| compound | space group | system | functional | remark | result |
|---|---|---|---|---|---|
| monoclinic ZrO2 | P21/c | Cl on O's site next to La on Zr's site, charge -1, spin 1/2, on the O site with 3 Zr at a mean 2.09 Å, about C1 symmetry, nucleus: Zr with 7 O at 2.06 to 2.30 Å, 3.09 Å from the atom with the most spin | r2SCAN on HSE06 geometries | hardly checked against measurements for such a metal; the orbital term is left out, and may be large; the isotropic part lacks core polarization; in a test radical the isotropic part was over 25% off the all-electron value | axial hyperfine parameter b of ⁹¹Zr (defined by A∥ = a + 2b) -6.73 MHz |
| Ag$_{3}$Sn | Pmmn, no. 59 | D0a, b < c < a, (010)[100] shear, other stress components relaxed | r2SCAN | - | linear-elastic shear modulus 32 GPa |
| initially bare Al(100), then modified (added Cl: 12.6 per nm²) | - | recoil ejection of AlCl from the surface, kick along the outward normal to the group fragment of 1 Al and 1 Cl as a whole with ligands that it shared with its neighbours, which has 4 Al-Al and 1 Cl-Al bonds to the surface and whose Al lies 3.74 Å below the highest atom, 1.27 nm² cell at 0 K, one trajectory after a recoil of 5.922 eV | r2SCAN molecular dynamics | - | largest displacement in the slab (as the fragment of 1 Al and 1 Cl comes clear) 1.97 Å |
| indium zinc oxide (amorphous, 1 In per 3 Zn) | - | Zn atom (bonded to 4 O at 1.92 to 2.04 Å) (the higher in coupling of 2 such), pristine structure from quench run 7 | HSE06 on r2SCAN geometries | such values missed their lab check; a learned potential made the glass | ⁶⁷Zn quadrupole coupling constant (C_Q) -19.3 MHz |
| added P atom in a-Ir$_{45}$Ta$_{55}$ | - | seeded in the largest open-volume sites and relaxed, site-averaged | r2SCAN | a learned potential made the glass | QTAIM charge of P at the saddle point of the hop with the smallest migration barrier -1.01 e; Bader volume of P at the transition state of the easiest hop 15.6 Å³; local moment on the P atom at the top of the lowest migration barrier 0 μB; closest-atom distance from P at the transition state of the lowest-barrier diffusion hop 2.29 Å |
| bare (010) β-Ga$_{2}$O$_{3}$ | - | surface O atom (bonded to 2 Ga, and to Al of the adsorbate; 0.4 Å above the adsorbate-free surface's top heavy atom) beside reacted AlEt3 (split into C4H10Al (on Ga and O) and C2H5 (on Ga)), 0.73 nm⁻² coverage | r2SCAN ΔSCF on r2SCAN+rVV10 geometries | its lab check passed, but had no case like this; the surface is metastable, as it has a lower form; other products may be lower | O 1s core-level binding energy (CLBE, from the surface's pre-adsorption vacuum level, aligned to one measured peak) 537.74 eV; O 1s binding energy shift relative to the substrate peak 1.40 eV; initial-state component of the O 1s binding energy shift with respect to the substrate line 1.33 eV; final-state contribution to the O 1s core-level shift relative to the substrate peak 0.07 eV |
| amorphous phase of In-Ga-Zn-O with 4:1:1 cation stoichiometry | - | O atom (bonded to 2 In and 1 Ga; to 3 In and 1 Ga without the defect; 2.47 Å from the defect) at an O vacancy holding one H (charge -1; as H on metal; the missing O was bonded to 1 In and 2 Ga; nearest metals Ga at 1.6 Å, In at 1.7 Å, Ga at 2.1 Å, In at 3.5 Å and In at 3.6 Å) | LAK on r2SCAN geometries | such values missed their lab check; a learned potential made the glass; it may ionize in a larger cell; metals trap two of the electrons, and in HSE06 such forms are almost never as stable as charge +1 | nuclear quadrupole coupling constant C_Q of ¹⁷O 3.51 MHz |
| Si$_{46}$N$_{32}$C$_{26}$H$_{28}$ model of a-SiCN:H at 21 at% H | - | one CH4 molecule, at one cell's bottleneck, in a ring of 10 Si, 6 C and 4 N atoms, centred 1.82 Å from the nearest atom of the undisturbed glass, closest contact H to H 1.73 Å | rev-vdW-DF2 on r2SCAN+rVV10 geometries | not checked against measurements; the glass is a bond-switching model; for the intact gas, which may also react with the glass | activation energy of permeability (peak of the lowest-barrier path across the glass, gas-phase reference) 1.10 eV |
| germanium | - | As$_{Ge}$–H$_{i}$ pair, experimental lattice constants, q = 0, C_3v point group | r2SCAN | the cell may be too small | H–Ge bond length at the defect (64-site supercell, single k-point) 1.598 Å; total magnetic moment (spin contribution) 0 μB |
| α-Al2O3 | R-3c | vanadium (V, which isn't a vacancy) on Al's site, charge +1, spin 1/2, about C1 symmetry | DD-PBE0 on HSE06 geometries | - | total spin population on the Al atoms 0.01 electrons; total spin population on the O atoms 0.03 electrons; total spin population on the V atoms 0.96 electrons |
| TiO$_{2}$/SnO$_{2}$ superlattice (rutile phase, (101) stacking) | - | 3/1 cation-layer stacking, stress-free Pc structure, axes of the ideal rutile cell | PBEsol | not checked against measurements; the rutile cell can't hold a distortion that may lower it; functionals disagree on whether it's polar; undoped rutile TiO2 comes out much too soft | average Ti polar off-centering along a 0.022 Å; average polar shift of Ti in the b direction 0.000 Å; average Ti polar off-centering along c 0.013 Å |
| inward migration of atomic nitrogen at the (10-11) surface of ruthenium | - | adsorbed nitrogen at 10.6 atoms per nm² (7 per cell), only the most loosely bound atom below the surface, moving from its most favorable site at most 2.15 Å deep to the most favorable one between 2.15 and 4.3 Å deep | BEEF-vdW + harmonic transition-state theory on rescaled rev-vdW-DF2 geometries and vibrations | not checked against measurements | base-10 logarithm of the rate constant in s⁻¹ at 200 °C -1.1; base-10 logarithm of the rate constant in s⁻¹ at 300 °C 1.4; base-10 logarithm of the rate constant in s⁻¹ at 400 °C 3.1 |
| excess nitrogen atom in a-W$_{4}$N | - | one simulation cell, preferred (lowest-energy) site, with W at 2.03, 2.03, 2.04, 2.23, 2.31 Å, ZPE neglected | PBEsol on rescaled r2SCAN geometries | not checked against measurements; the glass itself settled at a site, which makes this unsure; a learned potential made the glass | lowest site solution energy per atom referenced to gaseous N$_{2}$ -1.32 eV |
| gaseous ZnCl2(NCMe) | - | name: (acetonitrile)dichlorozinc | binary-encounter-Bethe (BEB) theory on G0W0 levels//ωB97X-D3(BJ) | not checked against measurements | k$_{iz}$ (Maxwellian, T$_{e}$ = 2 eV) 3.7e-16 m³/s; k$_{iz}$ (Maxwellian, T$_{e}$ = 3 eV) 3.1e-15 m³/s; k$_{iz}$ (Maxwellian, T$_{e}$ = 5 eV) 2.1e-14 m³/s; k$_{iz}$ (Maxwellian, T$_{e}$ = 10 eV) 1.1e-13 m³/s |
| IGZO | P2/m, no. 10 | W$_{In}$–V$_{In}$ pair, Ga and Zn ordered in rows, charge +1, spin 1/2, on the In site with 6 O at a mean 2.19 Å and the In site with 6 O at a mean 2.19 Å, about C1 symmetry, nucleus: In with 6 O at 2.07 to 2.47 Å, 4.05 Å from the atom with the most spin | r2SCAN on HSE06 geometries | the isotropic part lacks core polarization | isotropic part of the ¹¹⁵In hyperfine interaction -9.77 MHz; ¹¹⁵In anisotropic HF coupling A$_{aniso}$ (A∥ = A$_{iso}$ + 2A_aniso) 0.17 MHz |
| iridium | Fm-3m, no. 225 | (111) cleavage through a layer of substitutional In on Ir sites, 1 In per 4 primitive in-plane unit cells (planar density 3.91 × 10¹⁴ cm⁻²), electrically neutral cell, fracture plane between layers 2.22 Å apart, In inside the crystal before fracture | r2SCAN | - | net Bader charge of indium 1.11 e; shortest indium-iridium distance 2.718 Å; dilation normal to the plane of the sheet 0.11 Å |